{"formula": "amorphous SiO2 with 4.1 OH per nm²", "case": "reaction O-[C3H9Si]* + MoOF4 → O-MoOF3* + [C3H9Si]F at a full inhibitor layer of (dimethylamino)trimethylsilane (bound by SiMe3(NMe2) + H* → SiC3H9* + C2H7N; 2.8 per nm²), less one molecule per cell,, 1.45 nm² cell", "xc": "ωB97M-V//r²SCAN+rVV10", "remark": "not checked against measurements; one patch of a glass that a learned potential made; the slab has a lower form", "TS energy relative to separated reactants [eV]": 0.71, "ΔE‡ (from the adsorbed state) [eV]": 1.53, "ΔE_r for forming the adsorbed products from the non-interacting reactants [eV]": -0.80, "overall energy change of reaction from isolated reactants to isolated products [eV]": -0.45}
{"formula": "bare W(110) slab", "case": "reaction Ru(EtCp)2 → C14H17Ru* + H* (by C-H scission; Ru(EtCp)2 = bis(ethylcyclopentadienyl)ruthenium) at a full inhibitor layer of 3-hexyne (bound by hexyne → C6H9* + ½ H2; 3.4 per nm²), less one molecule per cell,, 1.48 nm² cell", "xc": "optB88-vdW//r²SCAN+rVV10", "remark": "not checked against measurements", "TS energy relative to separated reactants [eV]": 0.13, "ΔE‡ (from the adsorbed state) [eV]": 1.20, "ΔE_TS = E_TS(with inhibitor) − E_TS(without inhibitor), best site on each surface [eV]": 3.25, "ΔE_r for forming the adsorbed products from the non-interacting reactants [eV]": -1.14}
{"formula": "bare Ru(0001) slab", "case": "reaction Hf(NO3)4 → HfN4O12* (with its ring open) at a full inhibitor layer of aniline (bound by aniline → C6H6N* + ½ H2; 1.9 per nm²), less one molecule per cell,, 1.57 nm² cell", "xc": "rev-vdW-DF2//r²SCAN+rVV10", "remark": "not checked against measurements; from a constrained structure, not a true saddle", "TS energy relative to separated reactants [eV]": -3.38}
{"formula": "amorphous Al2O3 with 7.2 OH per nm²", "case": "reaction O-H* + SiH3(nBu) → O-SiH2(nBu)* + H2 (SiH3(nBu) = butylsilane), 1.11 nm² cell", "xc": "ωB97M-V//r²SCAN+rVV10", "remark": "r2SCAN+rVV10 missed its lab check on barriers; a higher saddle may lie on the way; one patch of a glass that a learned potential made; the slab has a lower form", "TS energy relative to separated reactants [eV]": 0.22}
{"formula": "amorphous Si3N4 film surface with NH2 and NH site densities of 4.3 and 4.3 nm⁻², respectively", "case": "reaction [C2F3O2]* + Mo(CO)6 → [C2F3O2]Mo(CO)5* + CO at a full inhibitor layer of CF3COOH (bound by CF3COOH + NH2* → C2O2F3* + NH3; 3.4 per nm²), less one molecule per cell,, 1.16 nm² cell", "xc": "HSE06-D3(BJ)//r²SCAN+rVV10", "remark": "not checked against measurements; its edge-sharing tetrahedra may be unusually reactive; one patch of a glass that a learned potential made; the slab has a lower form", "TS energy relative to separated reactants [eV]": 0.88, "ΔE‡ (from the adsorbed state) [eV]": 1.54, "ΔE_r for forming the adsorbed products from the non-interacting reactants [eV]": 0.38, "overall energy change of reaction from isolated reactants to isolated products [eV]": 0.59}
{"formula": "amorphous HfO2 with 6.7 OH per nm²", "case": "reaction [C2H5S]* + Hf(NMe2)4 → NMe2* + [C2H5S]Hf(NMe2)3 (Hf(NMe2)4 = tetrakis(dimethylamido)hafnium) at a full inhibitor layer of ethanethiol (bound by EtSH + OH* → C2H5S* + H2O; 3.3 per nm²), 1.19 nm² cell", "xc": "rev-vdW-DF2//r²SCAN+rVV10", "remark": "not checked against measurements; from a constrained structure, not a true saddle; one patch of a glass that a learned potential made; the products lie above the transition state", "TS energy relative to separated reactants [eV]": 0.06}